Compound, Space group, Case, Theory, Remark, Result
4H-CSi, -, "complex of a chlorine-for-carbon substitution and a vanadium-for-silicon substitution, in its lowest form at each charge", HSE, not checked against measurements, "defect level E(+3/+2) − Ev, hydrostatic strain with ΔV/V₀ = -1.5% 0.712 eV; defect level E(+3/+2) − Ev, hydrostatic strain with ΔV/V₀ = +1.5% 0.661 eV; thermodynamic transition level ε(+3/+2) relative to the valence band maximum under -2% biaxial strain in the (001) plane 0.655 eV; thermodynamic transition level ε(+3/+2) relative to the valence band maximum under +2% biaxial strain in the (001) plane 0.532 eV; CTL (+3/+2) from the valence band edge at -1% strain, [100] uniaxial loading, most favourable orientation 0.633 eV; CTL (+3/+2) from the valence band edge at +1% strain, [100] uniaxial loading, most favourable orientation 0.640 eV"
a-In-Zn-O (cation ratio In:Zn = 1:2), -, "In atom (bonded to 5 O; to 6 O without the defect; 2.65 Å from the defect) at an O vacancy holding one H (charge +1; as H on metal; the missing O was bonded to 3 In and 2 Zn; nearest metals Zn at 1.9 Å, In at 2.1 Å, In at 2.5 Å, In at 2.7 Å and Zn at 2.7 Å)", r²SCAN, "not checked against measurements; a learned potential made the glass; without the cell's charged background, about 0.2 eV higher per unit of positive charge; with the core hole its sign may differ", initial-state In 1s core-level binding energy shift relative to the In average in the defect-free film 0.61 eV; initial-state In 1s core-level binding energy shift relative to the same atom in the defect-free structure 0.45 eV
a-In-Ga-O (cation ratio In:Ga = 1:2), -, "In atom (bonded to 6 O; 2.95 Å from the defect) at interstitial H (charge +1; as a hydroxyl; nearest metals Ga at 2.3 Å, In at 2.4 Å, In at 2.6 Å, Ga at 2.7 Å and In at 2.9 Å)", LAK on r2SCAN geometries, "such values missed their lab check, which had only other elements; a learned potential made the glass", nuclear quadrupole interaction constant C_Q(¹¹⁵In) 212 MHz
aqueous Sc-N scission with OH⁻ as the etching species (ScCl₂(H₂O)-NHSc(OH)₂(H₂O) cluster for ScN), -, "3 further explicit waters, etchant at 1 mol/L, hydrolysis", PBE0-D3(BJ)/SMD//B3LYP-D4, "this method missed its lab check; the change with temperature is unreliable; the metal has fewer neighbors than in many solids, so may react far more easily than its film; the metal may hold too few waters; ωB97M-V's barriers on metals are below measured ones; forms with a further bridge, which can be much lower, were left out", log10 of the reaction rate per bond in 1/s from the Eyring equation at 80 °C with 1 M etchant 4.6
bixbyite In₂O₃, -, "gallium-for-indium substitution, in its lowest form at each charge", HSEsol, the supercell may bias an open shell's anisotropy; not checked against measurements, "lowest (most negative or least positive) strain derivative of the formation energy among defect orientations, (001) biaxial tension, charge state +1, Fermi level at the valence band maximum 30 meV/%; (dE_f/dε_∥)_max over orientations, (001) biaxial strain, tension positive, q = +1, EF = E_VBM 124 meV/%; rate of change of the formation energy with uniaxial-stress tensile strain along [110], q = +1, Fermi energy at the valence band edge, lowest value over orientations 7 meV/%; maximum strain derivative of the defect formation energy over orientations, uniaxial tension along [110], charge state +1, Fermi level at the VBM 51 meV/%"
Al2SbAs, P-4m2, "Ba on Al's site, an ordered alloy", HSE, a charge may not be stable; not checked against measurements, upper limit of the stable charge-state range 1 e
reaction SiH₃Cl* → SiH₂Cl* + H* on Si-terminated PtSi(011) (axes b < a < c) precovered with 15.8 Si per nm², -, 1.58 nm² cell, RPBE//rev-vdW-DF2, not checked against measurements; the surface itself rearranges; the layer rearranges into a lower form than its reference; an adsorbed state may be short-lived; the search may have missed a lower arrangement of the layer, "surface reaction energy ΔE, each adsorbate in its own cell -1.04 eV"
α-Al₂O₃, R-3c, "complex of a calcium-for-aluminum substitution and a nitrogen-for-oxygen substitution, charge +1, spin 1/2, about C1 symmetry, nucleus: Al with 6 O at 1.80 to 2.03 Å, 3.47 Å from the atom with the most spin", r2SCAN on HSE06 geometries, this charge is never the stable one, e²qQ/h of ²⁷Al -4.48 MHz; net spin within the atom's Voronoi cell 0.002 electrons
reaction Al(N(CH₃)₂)2* + ZrCl₄* → Al(N(CH₃)₂)2Cl* + ZrCl₃* on Al-terminated D023-ZrAl₃(110), -, -, rev-vdW-DF2, this method missed its lab check, activation barrier from reactants adsorbed at infinite separation 0.71 eV
zirconium nitride (ZrN), Fm-3m, "boron at an interstitial site, B takes a site of N and pushes that atom out, under 1 bar each of B2H6 and H2, if no compound forms", PBEsol on rescaled r2SCAN geometries, not checked against measurements, log10 of the boron solubility (atoms per host atom) at 100 °C -44.8; log10 of the boron solubility (atoms per host atom) at 400 °C -22.4; log10 of the boron solubility (atoms per host atom) at 800 °C -11.8
wurtzite GaN, P63mc, "As on N's site next to Li on Ga's site, charge 0, atom: Ga with 3 N at 1.93 to 1.94 Å and 1 As at 2.34 Å, 2.3 Å from the defect", r²SCAN, HSE06 may give another structure, net Bader charge on Ga in the ground state 1.40 e; change in Ga Bader charge relative to the perfect crystal -0.21 e
interstitial hydrogen near the SiO₂/Si(111) heterointerface, -, "3.4 Å into the amorphous SiO2 from interface 1, bonded to 1 O at charge +1, bonded to 1 Si at charge -1", HISS, "one site in one model; one charge is only metastable; its rebonding leaves an atom further out short of a bond; the H stays a proton, with its electrons on the stack's own atoms; the same calculation in HSE06 missed its lab check", +1/0 trap level above the silicon valence band edge 1.81 eV
"(111) surface of MgO, hydroxylated with 13.1 bridging OH per nm²", -, "band of the O-H stretch of hydrogen-bonded OH bonded to three Mg (the lower in wavenumber of 2 such; one mode per cell) at the reacting site after the step O-H* + Hf(NMe2)4 → O-Hf(NMe2)3* + HNMe2, 0.9 nm² cell", GGA-PBEsol, such values missed their lab check in r2SCAN+rVV10; the product may have lower forms, ν̃_harm 3194 cm^-1
the gas-phase protolysis IrF6 + CH3C(O)OH → Ir(CH3C(O)O)F5 + HF, -, -, transition-state theory with Eckart tunneling on ωB97M-V//ωB97X-D3(BJ), this method missed its lab check on rates; strong spin-orbit coupling is left out, log10 of the per-collision reaction probability at 100 °C in the high-pressure limit -18.1; log10 of the per-collision reaction probability at 200 °C in the high-pressure limit -15.0; log10 of the per-collision reaction probability at 300 °C in the high-pressure limit -12.9; log10 of the per-collision reaction probability at 400 °C in the high-pressure limit -11.5
Sb2Te3, -, "recoiling Sb atom, tetradymite structure, bonded to 6 Te, 140-atom cell at 0 K, at r2SCAN+rVV10's lattice, kicked about 3° off the line of one of its bonds, away from that neighbour, 3° from pointing at a bonded neighbour, 127° from the c axis, on a line that passes 0.2 Å from the Te atom 3.2 Å ahead, one trajectory after a recoil of 22.6 eV", r2SCAN molecular dynamics, -, recoil atom displacement after 77.58 fs 1.41 Å; recoil atom displacement after 113.13 fs 1.16 Å; recoil atom displacement after 173.32 fs 0.67 Å; recoil atom displacement after 257.43 fs 0.10 Å; recoil atom displacement after 384.93 fs 0.34 Å; recoil atom displacement after 579.93 fs 0.50 Å
Co(CH₂CHCH₂)(CO)₂ adsorbed on the Co/Si-terminated CoSi₂(110) surface, -, -, RPBE//rev-vdW-DF2, the same calculation in rev-vdW-DF2 missed its lab check, "ΔE_form (ref. Co(s), CH₄(g), H₂O(g), H₂(g)) 6.50 eV"